Computed values

r2SCAN+rVV10 run on tetragonal Fe5AgSe2 (iron silver selenide) (P4mm) (remark: the magnetic order is undecided) finished: largest atomic moment = 3.47 μB, magnetisation = 0.66 T, size of the spin polarisation at Fermi level = 23 %, lead of parallel spins over the best other order = -2 meV per magnetic atom